compound & case & functional & strain energy per atom [meV per atom] & mean in-plane stress (negative in compression) [GPa] \\
\hline
cesium silver antimony bromide double perovskite & -3% biaxial strain in the (001) plane & PET-OMat-S (machine-learned potential) & 7.586 & -1.263 \\